α-cristobalite SiO2(101) slab bearing 4.9 single silanols (≡Si-OH) per square nanometer of surface, band of the Hf-Cl stretch of Cl bonded to Hf (2 modes per cell) at the reacting site after the step O-HfCl3* + H2Se → O-HfCl2(SeH)* + HCl (earlier: HfCl4 binds at O-H and loses Cl as HCl), in-plane cell area of 1.6 nm² by r²SCAN+rVV10 (remark: such values missed their lab check in r2SCAN+rVV10; the product may have lower forms; less sure, as it couples to atoms that were held) -> harmonic vibrational frequency of the band's lowest mode 348 cm⁻¹, harmonic vibrational frequency of the band's highest mode 376 cm⁻¹, ω_harm for an E-field along the surface normal 374 cm⁻¹, harmonic wavenumber for an electric field parallel to the surface 356 cm⁻¹
splitting of Al(C2H5)2F* into Al(C2H5)F* and C2H5* on the NiAl(100) surface with aluminum as the outermost layer by harmonic transition-state theory on r²SCAN+rVV10//rev-vdW-DF2 (remark: the same calculation in rev-vdW-DF2 missed its lab check on barriers; no saddle, as the path falls straight to the products) -> log10 of the forward rate coefficient in s⁻¹ at 200 °C 12.4, log10 of the forward rate coefficient in s⁻¹ at 300 °C 12.5, log10 of the forward rate coefficient in s⁻¹ at 400 °C 12.5, log10 of the site-normalized backward rate constant in s⁻¹ at unit coverages, 300 °C 7.3, log10 of the reactive sticking probability at 300 °C 0.0
CF3C(O)O* dissociation to CF2C(O)O* + F* at the (100) surface of rhodium by RPBE//rev-vdW-DF2 (remark: not checked against measurements) -> ΔE_rxn (species adsorbed separately) 0.41 eV
Zr–O bond cleavage in the zirconium silicate cluster model Zr(OH)3–OSi(OH)3 by HF with H3O⁺ in aqueous solution, extra explicit H2O: 3, etchant: 1 mol/L, preassociated, pathway: metal binds incoming ligand first by ωB97M-V/C-PCM//B3LYP-D4 (remark: this method missed its lab check; the change with temperature is unreliable; the metal has fewer neighbors than in many solids, so may react far more easily than its film; the metal may hold too few waters; ωB97M-V's barriers on metals are below measured ones; forms with a further bridge, which can be much lower, were left out) -> log10(k_Eyring/s⁻¹) per bond at 80 °C with 1 mol/L pre-associated etchant 3.1
wurtzite aluminium nitride [P6_3mc], Al-site Sr, charge 0, spin 1/2, about Cs symmetry, nucleus: Sr with 5 N at 2.28 to 2.95 Å, part of the defect, 2.28 Å from the atom with the most spin by HSE06 hybrid DFT (remark: the isotropic part lacks core polarization) -> a_iso(⁸⁷Sr) -9.06 MHz, b(⁸⁷Sr) (hyperfine convention A∥ = a + 2b) -15.5 MHz
B at the coincidence interface of Cu(111) with Ta-terminated rock-salt TaN(111), most stable interstitial site, one solute atom per 0.72 nm², matched at 13:9 surface cells, rotated by 13.9°, TaN strained by -2.3% and -2.3% by r2SCAN meta-GGA (remark: not checked against measurements; an idealized interface, with no sites tried inside the TaN; the partner has distorted) -> solute binding energy relative to an interstitial site in bulk Cu, negative if bound -1.10 eV
sapphire (aluminum(III) oxide), Hf-Mg pair (Hf_Al–Mg_Al), most stable geometry for each charge state by HSEsol (remark: its two charges lie on unlike sites or axes; not checked against measurements) -> acceptor ionization energy (0/-1) 7.28 eV, rate of change with pressure of ET − EV for the (0/-1) level 12 meV/GPa, d(EC − ET)/dp, 0/-1 level 38 meV/GPa
c-elemental silicon, Se-Ni pair (Se_Si–Ni_i), most stable geometry for each charge state by r2SCAN meta-GGA -> defect relaxation volume in charge state +1 at EF = E_VBM 10.3 Å^3, relaxation volume (charge state +1, electron reservoir at the CBM) 7.4 Å^3, biaxial strain coefficient of the defect formation energy ((001) plane, tensile positive), lowest value over all orientations, charge state +1, Fermi energy at the valence-band edge -102 meV/%, largest (most positive) strain derivative of the formation energy among defect orientations, (001) biaxial tension, charge state +1, Fermi level at the valence band maximum -32 meV/%, strain derivative of the defect formation energy for uniaxial stress along [110] (tensile strain positive), charge state +1, EF at the VBM, minimum over defect orientations -53 meV/%, maximum strain derivative of the defect formation energy over orientations, uniaxial tension along [110], charge state +1, Fermi level at the VBM 1 meV/%
cubic zirconium(IV) carbide (ZrC) [Fm-3m], Zn dissolved, element-rich limits at μi = μi(pure element) or where a vacancy formation energy reaches zero, other compounds neglected by RPBE on r²SCAN geometries (remark: not checked against measurements) -> Q_int (equilibrium, Zr-rich, from the most stable site) 4.98 eV, Q_int (equilibrium, C-rich, from the most stable site) 4.10 eV
bare monoclinic HfO2(-111), band of the Hf-O stretch of O bonded to Hf and Mo (mixed with the Mo-O stretch of O bonded to three Hf and Mo; Hf-O stretch of O bonded to two Hf and Mo; one mode per cell) at the reacting site after the step MoO2Cl2 → MoO2Cl* + Cl*, 1.3 nm² cell by r²SCAN+rVV10 (remark: the product may have lower forms) -> bond length averaged over the stretching bonds 2.285 Å, longitudinal interatomic force constant (Cartesian IFC) of the bond 0.4 eV/Å², relative weight of the specified vibration in the band 25 %
zinc blende aluminum monophosphide [F-43m], Al-site Pd by r2SCAN meta-GGA -> nearest-neighbour Pd–P distance, charge state -1 2.36 Å, Δr(Pd) from the lattice site, q = -1 0.14 Å, nearest-neighbour Pd–P distance, charge state -2 2.37 Å, Δr(Pd) from the lattice site, q = -2 0.05 Å
tetragonal Os2Al3 [I4/mmm], free-standing (110) slab, 0.88 nm thick,, 4-atomic-layer film with current flowing along [1-10] at 300 K by PBEsol on rescaled r²SCAN geometries (remark: not checked against measurements) -> Sharvin conductance per unit width 8.26 G₀/nm, conductance per unit cross-section in the ballistic limit 0.729 ×10¹⁵ S/m², per-area ballistic conductance ratio (G/A)/(G/A)_bulk 1.26, fraction of bulk conductivity at the same constant scattering time 0.673